Calculated properties

When Mg in place of one Ti atom 1.1 Å below the Si/Ti-terminated Ti5Si3(0001) surface is calculated with RPBE on rescaled rev-vdW-DF2 geometries (remark: the same calculation in rev-vdW-DF2 missed its lab check on pure metals), the E_f(Mg_Ti) with respect to solid Mg and Ti is 1.57 eV and the energy of segregation from the corresponding site 3.8 Å deep to this site (negative if favorable) is -0.04 eV.

When interstitial H in amorphous In2O3 (in cells of 150 atoms) (number of atoms: 150, sample index: 3) is calculated with HSE06 + transition-state theory with r2SCAN prefactors (remark: a learned potential made the glass; the activation energy is too high, to judge by measurements on In-Ga-Zn oxides), the log10(D [cm²/s]) (q = +1, T = 100 °C) is -17.5, the log10(D [cm²/s]) (q = +1, T = 200 °C) is -14.4, the log10(D [cm²/s]) (q = +1, T = 300 °C) is -12.3 and the log10(D [cm²/s]) (q = +1, T = 400 °C) is -10.9.

When the recoil ejection of W from the surface of clean W(110) + 7.1 H/nm² (θ = 0° kick along the outward normal to W, 11.34 eV, anchored by 10 W-W and 3 W-H bonds, 1.07 Å below the highest atom, 0.85 nm² cell, 0 K, single trajectory) is calculated with r2SCAN molecular dynamics, the potential energy change at 16.19 fs is 1.35 eV, the potential energy change at 31.59 fs is 2.93 eV, the potential energy change at 49.19 fs is 4.58 eV, the potential energy change at 71.19 fs is 6.48 eV, the potential energy change at 95.39 fs is 7.99 eV and the potential energy change at 127.33 fs is 9.20 eV.

When a C atom (bonded to 3 H and Ga; one of 3 alike) of intact adsorbed GaMe3 on MgO(111) (hydroxylated, bridging OH: 13.1 nm⁻²) (1.09 nm⁻² coverage) is calculated with r2SCAN+rVV10, the shortest C–H bond is 1.09 Å, the C-H bond length (max) is 1.10 Å, the bond length d(C-Ga) is 2.00 Å and the height h above the top non-H atom of the adsorbate-free slab is 2.9 Å.

We ran r2SCAN meta-GGA on gadolinium substituting for indium in zinc blende AsIn (F-43m, No. 216) (uncharged) and found that its Gd–As interatomic distance (4 closest As neighbours) is 2.78 Å.

When a short-circuited Ag(111)/wurtzite Ga0.67Sc0.33N(0001)/Ag(111) capacitor (8 cation planes, ordered zigzag-chain alloy, strained fcc Ag (film lattice), sharp single-domain model, interface the polarization arrow points at) is calculated with r2SCAN+rVV10 (remark: not checked against measurements), the areal density of contacts between scandium in the film and silver in the electrode is 14.1 per nm², the minimum distance between Sc in the film and Ag in the electrode is 2.78 Å, the avg. contact length, film Sc to electrode Ag is 3.47 Å, the areal density of contacts between gallium in the film and silver in the electrode is 21.1 per nm², the minimum distance between Ga in the film and Ag in the electrode is 2.82 Å and the avg. contact length, film Ga to electrode Ag is 2.88 Å.

We ran HSE06 on r2SCAN geometries on Zr on an interstitial site at the 90° Lomer dislocation in Si (Fd-3m, No. 227) (Burgers vector 1/2⟨110⟩, line along ⟨110⟩, glide plane (001), core structure: 5/7 ring, one defect per 15.4 Å of line) (remark: not checked against measurements; the crystal between the cell's cores is strongly sheared) and found that its ground-state charge of the core-segregated defect with EF at the middle of the band gap is 0.00 e, its thermodynamically stable defect charge state in bulk, midgap Fermi level is 1 e, its +1/0 charge-state transition energy at the dislocation core, referenced to the bulk valence band edge is 0.34 eV, its Fermi level above the bulk VBM at which the defect in the bulk changes between charge states +3 and +2 is 0.01 eV, its Fermi level above the bulk VBM at which the defect in the bulk changes between charge states +2 and +1 is 0.16 eV and its Fermi level above the bulk VBM at which the defect in the bulk changes between charge states +1 and 0 is 0.95 eV.

We ran rev-vdW-DF2//r2SCAN+rVV10 on the removal of one surface atom as SrF2(g) on initially clean TiO2-ended tetragonal SrTiO3(001) slab in which 7.4 O nm⁻² have each been replaced by 2 F (surface area of 1.21 nm² per cell) (remark: not checked against measurements; a rebuilt layer, which a real surface needn't reach; an upper bound; the slab may be too thin) and found that its energy required for removal at the least strongly held site found, any ligands being taken from the surface is 4.05 eV.

We ran HSE06 hybrid DFT on the gallium-vacancy pair (Ga_Hf–V_O) in HfO4Zr (Pc, No. 7) (polar orthorhombic phase, Hf and Zr in alternate (001) planes, charge 0, spin 1/2, on the O site with 2 Hf and 1 Zr at a mean 2.11 Å, about C1 symmetry, nucleus: Ga with 5 O at 1.99 to 2.27 Å, part of the defect and with the most spin) (remark: this charge is never the stable one; the isotropic part lacks core polarization) and found that its smallest-magnitude principal value of the ⁶⁹Ga hyperfine tensor is 3280 MHz, its intermediate-magnitude principal value of the ⁶⁹Ga hyperfine tensor is 3281 MHz and its ⁶⁹Ga principal hyperfine coupling constant (largest in magnitude) is 3425 MHz.

We ran rev-vdW-DF2//r2SCAN+rVV10 on CoCp2 adsorbed on AlN(0001), with NH2 on three in four of the top Al atoms and NH3 on the rest (coverage 1.00 × 10¹⁴ cm⁻², molecular state) (remark: not checked against measurements; the slab has an unscreened polarization field) and found that its energy of adsorption, negative when adsorption is favorable is -0.45 eV.

When an O atom (neighbours Zn at 2.04 Å (which has 4 O), Ga at 2.07 Å (5 O), In at 2.17 Å (5 O), In at 2.24 Å (6 O)) in amorphous InGaZnO_x (In/Ga/Zn molar ratio 1/3/6) (undefected host, quenched structure no. 6) is calculated with HSE06 ΔSCF on r2SCAN geometries (remark: not checked against measurements; a learned potential made the glass), the ΔEB(O 1s) with respect to the pristine-film O average is -0.28 eV.

When the reaction NH3* → NH2* + H* on Rh(211) precovered with 1.7 (Cp) per nm² (1.78 nm² cell) is calculated with optB88-vdW//rev-vdW-DF2 (remark: the same calculation in rev-vdW-DF2 missed its lab check on clean surfaces' barriers; the search may have missed a lower arrangement of the layer; the clean surface's cell may differ in width), the ETS(covered) − ETS(clean), both relative to the gas phase is 0.16 eV.